Q: What does r2SCAN+rVV10 give for a Zr$_2$TaRh(1 1 0) slab (P4/mmm, tetragonal) (thickness t = 9.3 Å)?
A: The average DOS within approximately ±0.2 eV of the Fermi level is 0.872 states/eV per atom.

Q: What does PET-OMat-S (machine-learned potential) give for ZrTi$_2$V$_2$N$_5$ (I4/mmm, tetragonal)?
A: The frequency of the lowest Γ-point optical mode (negative values denote imaginary frequencies) is 110.4 1/cm.

Q: What does HSE06+D3(BJ) give for a neutral Pt-on-S antisite defect (site 1 of 2) in SnPt$_3$S$_4$Se$_4$ (P$\bar{3}$m1, trigonal) (supercell size: 36 atoms)?
A: The calculated largest spacing between adjacent energy levels near the Fermi level is 0.884 eV and the calculated electronic gap between occupied and empty levels is 0.884 eV.

Q: What does DFT-r2SCAN give for BaCoSi (P4/nmm, tetragonal)?
A: The average DOS within approximately ±0.2 eV of the Fermi level is 0.491 states/eV per atom, the spin polarisation near the Fermi level is -35.31 % and the maximum atom-resolved spin moment is 0.048 μB.

Task: estimate the vdW-DF-cx result for a neutral Al vacancy (5-fold site) in BaAuAl6 (P4/mmm) (32-atom cell).
Answer: average DOS within approximately ±0.4 eV of the Fermi level 0.294 states/eV per atom

Task: estimate the DFT-HSE06 result for a La$_3$P$_2$(11$\bar{2}$0) slab (R$\bar{3}$m, rhombohedral) (thickness t = 4.1 Å).
Answer: E$_{vac}$ − E$_F$ 2.2 eV

Task: estimate the DFT-HSE06 result for CdPb$_3$Ta$_4$O$_{14}$ (R$\bar{3}$m, rhombohedral).
Answer: V/N 14 Å3/atom

Q: What does DFT-PBEsol give for RuRh2Co (P4/mmm)?
A: The V/N is 13 Å3/atom.

Task: estimate the DFT-r2SCAN result for a neutral I vacancy defect in K$_2$FeO$_6$I (Fm$\bar{3}$m, cubic) (supercell size: 40 atoms) (remark: not the ground state; doubtful: the moment doesn't fit the electron count, so bands are partly filled on this k-mesh).
Answer: net spin magnetization integrated over the cell 13.67 μB and maximum atom-resolved spin moment 4.050 μB

Q: What does DFT-PBEsol give for Te-site As (site 2 of 3) in SnSiTe$_3$ (P$\bar{1}$, triclinic) (substitution level 1/18)?
A: The calculated electronic gap between occupied and empty levels is 0.000 eV.

Q: What does DFT-r2SCAN give for Zr$_2$Ti$_2$Al$_3$ (Cmmm, orthorhombic)?
A: The unit cell dimension a is 5.280 Å, the b is 9.146 Å, the c-axis length is 5.203 Å, the density is 4.747 g/cm^3, the mean nearest-neighbour distance is 2.695 Å and the average bond length from Zr to its 15 closest atoms is 3.130 Å.

Q: What does TASK give for an YScAgZn(1 1 0) slab (F$\bar{4}$3m, cubic) (thickness t = 9.8 Å)?
A: The E$_{vac}$ − E$_F$ is 3.2 eV.

Q: What does rev-vdW-DF2 give for rock-salt SnTe (Fm-3m)?
A: The calculated band gap is 0.0 eV.
Measurements on it find a band gap of 0.3 eV (0 K).

Task: estimate the WC result for a TiPdAu$_2$(1 0 0) slab (Pmmn, orthorhombic) (thickness t = 9.4 Å).
Answer: average DOS within approximately ±0.2 eV of the Fermi level 0.765 states/eV per atom

Q: What does DFT-HSE06 give for a neutral La vacancy defect (6-fold site) in La$_4$N$_2$O$_3$ (C2/m, monoclinic) (supercell size: 45 atoms) (remark: doubtful)?
A: The calculated largest spacing between adjacent energy levels near the Fermi level is 1.319 eV.

Q: What does optB86b-vdW give for a CsSnBi(11$\bar{2}$0) slab (P6$_3$mc, hexagonal) (thickness t = 9.2 Å) (remark: doubtful: it includes the strain energy of another functional's geometry)?
A: The surface energy is 0.4 J/m².